Computed values

r2SCANh predicts that Ca2NbO4 (calcium niobium oxide) (Pbca, #61) has a volume of 13.4 Å3/atom.
r2SCAN gives LaNbSi (lanthanum niobium silicide) (P4/nmm, #129) a volume of 23.4 Å3/atom.
r2SCAN gives the (116) surface plane of AgAu7Al2 intermetallic (I4/mmm, #139) a WF of 4.82 eV.
G0W0@r2SCAN gives Ba2YNbO6 (barium yttrium niobium oxide) (Fm-3m, #225) an offset of the lowest direct bandgap above the fundamental bandgap in one-shot GW before excitonic corrections of 0.00 eV.
HSE06 gives GaV3O8 (gallium vanadium oxide) (Cm, #8) a volume of 11.3 Å3/atom.
the RPA on formation and cohesion (on r2SCAN's orbitals) gives B2 CoGa (Pm-3m) a cohesive energy E_coh from ACFDT-RPA of 3.74 eV per atom.
r2SCAN gives TaVO5 (tantalum vanadium oxide) (Pnma, #62) a shear modulus μ of 48 GPa and an elastic modulus (E) of 127 GPa.
r2SCAN predicts that Ga2Si2O7 (P21/c) has a compression modulus of 130 GPa.
r2SCAN predicts that Y3GaO (yttrium gallium oxide) (Cmcm, #63) has a formation energy of -1.58 eV per atom.
r2SCAN predicts that Fe4Co8GaSi3 (iron cobalt gallium silicide) (R-3m, #166) has a compression modulus of 228 GPa.
r2SCAN predicts that K3Mg2H7 (potassium magnesium hydride) (I4/mmm, #139) has a volume of 14.3 Å3/atom.
PBEsol predicts that SrAg3Si (P4/nmm) has a formation energy of -0.25 eV per atom.
the RPA on formation and cohesion (on r2SCAN's orbitals) predicts that BaHg intermetallic (Pm-3m, #221) has a cohesive energy E_coh from ACFDT-RPA of 1.66 eV per atom.
AFQMC on cohesion (against r2SCAN) gives Mg2O4Si (P-3m1, #164) an auxiliary-field quantum Monte Carlo correction to the cohesive energy of -0.02 eV per atom.
r2SCAN predicts that the (211) surface of In2Ge2O7 (Fd-3m) has a surface energy of 1.71 J/m^2.
r2SCAN+rVV10 predicts that RbHgSb (rubidium mercury antimonide) (P6_3/mmc, #194) has a ρ_calc of 6.26 g/cm³, an energy above the convex hull of competing phases of -67 meV/atom, a cohesive energy E_c of 1.91 eV per atom and a DOS at E_F of 0.03 per eV per atom.
r2SCAN gives the (111) surface of Nb3Fe20B6 (Fm-3m) a surface energy of 2.44 J/m^2.
r2SCAN predicts that La2NiSn6 (Amm2) has a calculated band gap of 0.00 eV.
r2SCAN+U+rVV10 predicts that Mn3O12Se4 (P2_1/c, #14) has a compression modulus of 43 GPa.
r2SCAN gives AuSb (Fm-3m) a formation energy of -0.02 eV per atom.
r2SCAN gives LaNi2Al3 intermetallic (P6/mmm, #191) a shear modulus μ of 64 GPa and an elastic modulus (E) of 161 GPa.
HSE06 predicts that ordered ZnTe0.2Se0.8 (I-4m2, #119) has a calculated direct band gap of 2.07 eV.
r2SCAN+rVV10 gives CaMg intermetallic (Pm-3m, #221) a formation energy of -0.08 eV per atom.
HSE06+D3 gives Na2PtS2 (sodium platinum sulfide) (Cmc2_1, #36) a calculated band gap of 2.30 eV.
r2SCAN predicts that the (001) surface plane of Y4ZnSe3 (yttrium zinc selenide) (I4/mmm, #139) has a surface energy of 0.71 J/m^2.
diffusion Monte Carlo on cohesion (with LDA's fixed nodes, against r2SCAN) gives Na2BeCl4 (sodium beryllium chloride) (Pnma, #62) a DMC correction to E_coh of 0.01 eV per atom.
r2SCAN gives the (20-25) surface plane of BaAl2H8 (barium aluminum hydride) (R-3m, #166) a surface energy of 0.19 J/m^2.
HSE06+D3 gives BH5KN (P2_1/c, #14) a formation energy of -0.45 eV per atom.
HSE06 predicts that anti-Ruddlesden-Popper OP2Sr4 (I4/mmm, #139) has a calculated direct band gap of 1.98 eV.
r2SCAN gives Ca2Cu2Sn intermetallic (C2/c, #15) a volume of 21.8 Å3/atom.
diffusion Monte Carlo on cohesion (with LDA's fixed nodes, against r2SCAN) gives Ba2C3MgO9 (P31c, #159) a DMC correction to E_coh of -0.07 eV per atom.
r2SCAN predicts that the CaO6RuSrY (010) surface (Pc, #7) has a surface energy of 1.30 J/m^2.